DFT results

| formula | system | theory | remark | result |
|---|---|---|---|---|
| Ir(111) with 8.8 F per nm² on its terrace | etch step *IrF3 + *F → IrF4(g) (the Ir is an adatom, and takes F from the terrace), 1.02 nm² cell | rev-vdW-DF2//r2SCAN+rVV10 | not checked against measurements; its electronic state is in doubt | activation barrier 0.88 eV; reverse barrier (from the adsorbed products) 0.28 eV |
| otherwise H-covered 4H-SiC(000-1) with bilayer steps | reaction GeH4(g) → GeH3* + H* (dissociative adsorption) at two neighbouring atoms of a step's edge (bare Si and bare Si), 2.62 nm² cell | ωB97M-V//r2SCAN+rVV10 | r2SCAN+rVV10 missed its lab check on barriers; a barrierless path may exist; a spin crossing wasn't calculated; a structure isn't fully relaxed; its electronic state is in doubt | activation barrier (from the adsorbed state) 0.11 eV; transition-state energy (relative to the separated reactants) -0.16 eV; overall barrier (largest rise from any state to a later one) 0.11 eV |
| otherwise H-covered GaN(0001) | reaction CH3* + H* → CH4(g) (recombinative desorption) at two neighbouring top atoms (Ga-CH3 and Ga-H), H on three top atoms in four, 1.05 nm² cell | r2SCAN+rVV10 | this method missed its lab check on barriers | activation barrier 2.54 eV; reverse barrier (from the adsorbed products) 0.50 eV |
| amorphous HfO2 surface with an OH density of 6.7 nm⁻² | reaction C4H12NSi* + H2 → C4H13NSi + H* at a full inhibitor layer of bis(dimethylamino)dimethylsilane (bound by SiMe2(NMe2)2 + H* → SiC4H12N* + C2H7N; 1.7 per nm²), supercell area of 1.19 nm² | ωB97M-V//r2SCAN+rVV10 | r2SCAN+rVV10 missed its lab check on layers' densities and losses; from a constrained structure, not a true saddle; one patch of a glass that a learned potential made | activation barrier (from the adsorbed state) 2.84 eV; transition-state energy (relative to the separated reactants) 2.77 eV |
| α-cristobalite SiO2(101) with 4.9 single silanols per nm² | etch step (*O)3Si(CH3) + F(g) → (*O)3Si(CH2•) + HF(g) (F• taking H), 1.63 nm² cell | r2SCAN+rVV10 | this method missed its lab check on barriers; no saddle was found; semilocal DFT tends to lower or remove radicals' barriers | activation barrier (from the start of the path) 0.00 eV; overall barrier (largest rise from any state to a later one, desorption included) 0.62 eV |
| TiN(111), with a full layer of O in the places of the next N, and H on one O in three | reaction O-H* + SiMe3(NMe2) → O-SiMe3* + HNMe2 (first ligand exchange), surface supercell of 0.93 nm² | r2SCAN+rVV10 | this method missed its lab check on barriers; a higher saddle may lie on the way; the saddle covers only a later part of the step | activation barrier (from an intermediate) 1.46 eV; transition-state energy (relative to the separated reactants) 0.22 eV; reverse barrier (from the adsorbed products) 1.54 eV; overall barrier (largest rise from any state to a later one, desorption included) 1.46 eV |
| Cu(111) (clean surface) | reaction pyrrole → NC4H4* + H* (by N-H scission), supercell area of 0.88 nm² | rev-vdW-DF2//r2SCAN+rVV10 | r2SCAN+rVV10 missed its lab check on barriers | activation barrier (from the adsorbed state) 1.24 eV; transition-state energy (relative to the separated reactants) 0.59 eV |
| silicon (100)-(2×1) with a single fluorine on each dimer atom | etch step (*O)2(*SiF)SiF + F(g) → (*O)(*SiF)SiF2 + *O• (F• breaking the Si-O back bond, from the Si side; O inserted in two of its back bonds), cell area 1.18 nm² | RPBE//r2SCAN+rVV10 | r2SCAN+rVV10 missed its lab check on barriers; a barrierless path may exist; its electronic state is in doubt; semilocal DFT tends to lower or remove radicals' barriers; the saddle covers only a later part of the step | activation barrier (from the start of the path) 0.09 eV; transition-state energy (relative to the separated reactants) -2.79 eV; overall barrier (largest rise from any state to a later one) 0.09 eV |
| amorphous InGaZnO4 with 6.9 OH per nm² | reaction O-H* + O-ZnEt* → (O)2Zn* + C2H6 (later ligand exchange; following O-H* + ZnEt2 → O-ZnEt* + C2H6; the grafted Zn is bonded to two O of the surface), 1.16 nm² cell | rev-vdW-DF2//r2SCAN+rVV10 | r2SCAN+rVV10 missed its lab check on barriers; a higher saddle may lie on the way; may be largely strain; one patch of a glass that a learned potential made | activation barrier 1.67 eV; reverse barrier (from the adsorbed products) 0.85 eV |
| hydroxylated β-Ga2O3(010) with a terminal-OH coverage of 5.8 per nm² and a bridging-OH coverage of 5.8 per nm² | reaction O-GaMe2* + H2O → O-GaMe(OH)* + CH4 (co-reactant's ligand exchange; following O-H* + GaMe3 → O-GaMe2* + CH4; the grafted Ga is bonded to one O and one OH of the surface), surface supercell of 1.37 nm² | rev-vdW-DF2//r2SCAN+rVV10 | r2SCAN+rVV10 missed its lab check on barriers | activation barrier (from the adsorbed state) 0.87 eV; transition-state energy (relative to the separated reactants) 0.11 eV; reverse barrier (from the adsorbed products) 1.25 eV |
| H/Ge(001)-(2×1), H-covered everywhere but the reaction site | reaction H2O(g) → OH* + H* (dissociative adsorption) at the two atoms of one dimer (bare Ge and bare Ge), surface supercell of 2.56 nm² | HSE06-D3(BJ)//r2SCAN+rVV10 | r2SCAN+rVV10 missed its lab check on barriers | activation barrier (from the adsorbed state) 0.81 eV; transition-state energy (relative to the separated reactants) 0.27 eV; reverse barrier 1.55 eV |
| β-phase Si3N4(0001) with surface group densities of 6.0 nm⁻² (NH2) and 6.0 nm⁻² (NH) | reaction N-H* + SiMe3(NMe2) → N-SiMe3* + HNMe2 (first ligand exchange), surface supercell of 1.50 nm² | rev-vdW-DF2//r2SCAN+rVV10 | r2SCAN+rVV10 missed its lab check on barriers | activation barrier (from the adsorbed state) 1.57 eV; transition-state energy (relative to the separated reactants) 1.11 eV; reverse barrier (from the adsorbed products) 1.73 eV; overall barrier (largest rise from any state to a later one, desorption included) 1.57 eV |
| amorphous Al2O3 surface with an OH density of 7.2 nm⁻² | reaction O-H* + Ru(chd)(CO)3 → O-Ru(CO)3(chd·H)* (Ru(chd)(CO)3 = tricarbonyl(1,3-cyclohexadiene)ruthenium), supercell area of 1.11 nm² | ωB97M-V//r2SCAN+rVV10 | r2SCAN+rVV10 missed its lab check on barriers; a lower path may exist; one patch of a glass that a learned potential made; the slab has a lower form | activation barrier (from the adsorbed state) 1.96 eV; transition-state energy (relative to the separated reactants) 1.00 eV |
| Ru(0001) (clean surface) | reaction HfCp(NMe2)3 → Hf(C5H5)(NMe2)2* + NMe2* (HfCp(NMe2)3 = (cyclopentadienyl)tris(dimethylamido)hafnium), supercell area of 1.01 nm² | RPBE//r2SCAN+rVV10 | r2SCAN+rVV10 missed its lab check on barriers; crowded by its periodic images | activation barrier (from the adsorbed state) 0.96 eV; transition-state energy (relative to the separated reactants) 1.98 eV |
| bare MgO(100) | etch step *OH + *OH → *O + H2O(g) (H2O forming from OH and a neighbouring OH; once the site has reacted with 2 HF), 1.41 nm² cell | RPBE//r2SCAN+rVV10 | not checked against measurements; a higher saddle may lie on the way; the initial surface may have a lower form; the saddle covers only a later part of the step | activation barrier 0.35 eV |
| adsorbate-free Si0.75Ge0.25(001)-(2×1) with its in-plane lattice constrained to that of Si (−1.0%) | reaction Ge (adatom) + Si (top layer) → Ge (top layer) + Si (adatom) (an adatom's exchange into the top layer), surface supercell of 2.36 nm² | HSE06-D3(BJ)//r2SCAN+rVV10 | not checked against measurements; a spin crossing wasn't calculated; one random arrangement of the alloy | activation barrier 1.37 eV; reverse barrier 1.10 eV |
| H-covered InP(001)-2×2 | reaction Mg(C5H5)2(g) + H* → MgC5H5* + C5H6(g) (exchange with a surface group; the molecule's C atom bonds to the surface group's H atom, and the rest of the molecule stays on the surface) at a surface P atom, one H on each dimer, 1.39 nm² cell | ωB97M-V//r2SCAN+rVV10 | not checked against measurements | activation barrier (from the adsorbed state) 1.10 eV; transition-state energy (relative to the separated reactants) 0.05 eV; reverse barrier (from the adsorbed products) 0.47 eV; overall barrier (largest rise from any state to a later one, desorption included) 1.18 eV |
| disordered RuO2 layer on Ru(0001), with 3.8 OH per nm² (a model of ruthenium's native oxide) | reaction OH* + H2 → H* + H2O, 1.57 nm² cell | rev-vdW-DF2//r2SCAN+rVV10 | r2SCAN+rVV10 missed its lab check on barriers; its electronic state is in doubt; one patch of a glass that a learned potential made | activation barrier (from the adsorbed state) 0.55 eV; transition-state energy (relative to the separated reactants) 0.40 eV |
| wurtzite CoO(0001) with 5.7 bridging OH per nm² (a model of cobalt's native oxide) | reaction Ru(EtCp)2 → C14H17Ru* + H* (by C-H scission, and then H2O leaves to the gas, taking the surface's OH with it; Ru(EtCp)2 = bis(ethylcyclopentadienyl)ruthenium), 1.40 nm² cell | r2SCAN+rVV10 | this method missed its lab check on barriers; an approximate top, which may be no true saddle; other bonds change too | activation barrier (from the adsorbed state) 0.92 eV; transition-state energy (relative to the separated reactants) -0.12 eV |
| amorphous MoO3 with 4.1 OH/nm² (model of the native oxide on Mo) | reaction Ru(dmbd)(CO)3 → Ru(dmbd)(CO)2* + CO (Ru(dmbd)(CO)3 = tricarbonyl(2,3-dimethylbutadiene)ruthenium), supercell area of 1.46 nm² | r2SCAN+rVV10 | this method missed its lab check on barriers; an approximate top, which may be no true saddle; an electron probably moves on adsorption; its electronic state is in doubt; one patch of a glass that a learned potential made | activation barrier (from the adsorbed state) 0.98 eV |
| Si0.5Ge0.5(100), with OH on each dimer's Si and H on its Ge, on alternate sides of the row | reaction Ge-H* + BuSH → Ge-SBu* + H2 (BuSH = butanethiol), supercell area of 1.22 nm² | rev-vdW-DF2//r2SCAN+rVV10 | r2SCAN+rVV10 missed its lab check on barriers; one random arrangement of the alloy | activation barrier (from the adsorbed state) 1.45 eV; transition-state energy (relative to the separated reactants) 0.82 eV |
| amorphous WO3 with 4.1 OH per nm² (a model of tungsten's native oxide) | reaction HfCpCl3 → Hf(C5H5)Cl2* + Cl* (HfCpCl3 = trichloro(cyclopentadienyl)hafnium), 1.46 nm² cell | rev-vdW-DF2//r2SCAN+rVV10 | r2SCAN+rVV10 missed its lab check on barriers; one patch of a glass that a learned potential made | activation barrier (from the adsorbed state) 1.09 eV; transition-state energy (relative to the separated reactants) 0.09 eV |
| hydroxylated hexagonal La2O3(0001) at a coverage of 10.0 OH per nm² | reaction O-H* + AlMe2Cl → O-AlMeCl* + CH4 (first ligand exchange), surface supercell of 1.20 nm² | r2SCAN+rVV10 | this method missed its lab check on barriers; a higher saddle may lie on the way; a lower path may exist | activation barrier (from the adsorbed state) 0.91 eV; transition-state energy (relative to the separated reactants) -1.91 eV; reverse barrier (from the adsorbed products) 2.02 eV |
| bare IrO2(110) | etch step ClF3(g) → ClF (near the surface, with no covalent bond to it) + 2 F (each on 1 Ir) (ClF3 breaking its Cl-F bond), 1.20 nm² cell | r2SCAN+rVV10 | not checked against measurements; no saddle was found | activation barrier (from the start of the path) 0.00 eV |